Computed values

Compound & Case & Functional & Remark & Coverage-induced change in adsorption energy from the clean surface (positive if weaker) [eV] \\
\hline
incoming O atom adsorbed on Mo(110) with 9.1 O per nm² already on the surface & 1.75 nm² cell & r²SCAN+rVV10//rev-vdW-DF2 & the same calculation in rev-vdW-DF2 missed its lab check on clean surfaces; the clean surface's cell may differ in width & 0.48 \\
NH3 adsorbed on Ru(0001) precovered with 1.9 chd per nm² & 1.59 nm² cell, chd: 1,3-cyclohexadiene & rev-vdW-DF2 & this method missed its lab check on clean surfaces; the clean surface's cell may differ in width & 0.28 \\
CH$_{2}$ adsorbed on the Ir(111) surface precovered with 7.8 × 10^14 CH/cm² & 1.03 nm² cell & optB88-vdW//rev-vdW-DF2 & the same calculation in rev-vdW-DF2 missed its lab check on clean surfaces; an adsorbed state may be short-lived & 0.29 \\
adsorbed H atom on Rh(111) in the presence of preadsorbed ethylcyclopentadienyl (1.9 nm⁻²) & 1.57 nm² cell & RPBE//rev-vdW-DF2 & the same calculation in rev-vdW-DF2 missed its lab check on clean surfaces; the clean surface's cell may differ in width & 0.06 \\